With r2SCAN+D3(BJ), we obtain for Ga2TaNbO8 (space group P2) a calculated band gap of 3.75 eV.